{"compound": "Mg2ZnN2", "space_group": "C2/m, #12", "method": "MACE-MPA-0 (machine-learned potential)", "remark": "doubtful: it relaxed to a cell whose proportions differ from the given one's by over 8%", "lowest optical phonon frequency at Γ (imaginary shown as negative) [cm⁻¹]": 95.96}
{"compound": "Ni3In", "space_group": "P63/mmc, #194", "system": "platinum at the nickel position (Pt_Ni), on 1 of 18 sublattice sites", "method": "MS1", "remark": "doubtful", "net spin magnetic moment per cell [Bohr magnetons]": 7.733}